Compound & Symmetry & Case & Theory & Remark & Result & experiment \\
\hline
LuBiO3 & C2/c & v_O defect, site 8f at 0.15 0.04 0.83, in the growth that favours it most & r2SCAN with HSE06 band edges & further charges may be stable & defect formation enthalpy with the Fermi energy at midgap 0.70 eV & - \\
Cs2GeSe3 & C2/m & - & r2SCAN+rVV10 & - & formation enthalpy -1.07 eV per atom & - \\
type-II clathrate germanium & Fd-3m & In_Ge defect, site 96g at 0.07 0.07 0.37 & r2SCAN with HSE06 band edges & - & charge-state transition level (0/−) referenced to the VBM 0.61 eV; charge-state transition level (0/−) under the CBM 0.81 eV & Ge (diamond, Fd-3m): defect level above the valence band 0.011 eV (for In, acceptor); Ge (phase not stated): defect level above the valence band 0.0112 eV (for In, 50 to 100 K, acceptor, electrical measurement) \\
m-hafnium oxide & - & (N_O–Li_i) defect complex & r2SCAN & N_O–Li_i(+5) may not be converged & metastable charge-state transition level (5+/4+) referenced to the VBM 0.63 eV & - \\
silicon & - & (N_Si–Se_Si) defect complex & HSE06 & shallow levels aren't counted & maximum stable charge 1 e; minimum stable charge 0 e & - \\
Y4Rh9Ge5 & R-3m & (10-11) surface, ending in half a plane of Y over Rh, Y and Rh and, on the other side, ending in half a plane of Y over Rh, Y and Ge & r2SCAN & - & averaged surface energy E_surf 1.80 J m⁻²; average of the principal surface stresses (mean of both faces, tension positive) 1.3 N/m & - \\
ordered CdSe0.2S0.8 & R3m & N_S defect, site 3a at 0 0 0.25 & r2SCAN+rVV10 with HSE06 band edges & further charges may be stable & charge-state transition level (0/−) referenced to the VBM 0.34 eV; charge-state transition level (0/−) under the CBM 1.37 eV & - \\
BaTb2S4 & Pnma & interstitial H, in the growth that favours it most & r2SCAN+rVV10 with HSE06 band edges & - & defect formation enthalpy with the Fermi energy at midgap 1.24 eV & - \\
CuMg5O6 (10-1) & C2/m & top layer O, then CuMg5O4, from the bulk band edges & HSE06 & - & valence band maximum below the vacuum level 5.76 eV & - \\
Cu2CdSiSe4 (110) & Pmn21 & top layer CdSe, then CuSe, from the bulk band edges & r2SCAN & - & EA 4.01 eV & - \\
ZrSeS & Pmn21 & - & r2SCAN+rVV10 & - & energy per unit area required to peel a layer from the bulk 16.7 meV/Å²; E_exfoliation 67 meV/atom; exfoliation energy from a more stable stacking 16.9 meV/Å²; monolayer ionization energy 6.21 eV & - \\
BaAgPSb (76.7% Sb) & P63/mmc & chemically disordered alloy & HSE06 & - & computed energy gap 0.58 eV & - \\
β-aluminum titanate & Cmcm & H_i defect & r2SCAN with HSE06 band edges & - & spectral width of the emission at T = 300 K (h⁺ capture, initial q = 0) 0.61 eV & - \\
Ag2SnTeS2 & Imm2 & Ag vacancy & HSE06 & - & charge-state transition level (0/−) referenced to the VBM 0.04 eV; charge-state transition level (0/−) under the CBM 0.90 eV & - \\
magnesium orthotellurate & R-3 & Cl_O defect, site 18f at 0.03 0.2 0.4, in the growth that favours it most & r2SCAN with HSE06 band edges & - & charge-state +1 formation energy (EF at the VB maximum) -0.46 eV; charge-state 0 formation energy (EF at the VB maximum) 3.71 eV; charge-state -1 formation energy (EF at the VB maximum) 8.01 eV & - \\
BaSi2 & P6/mmm & (10-10) surface, ending in half a plane of Ba over Si & r2SCAN & - & work function 1.82 eV & - \\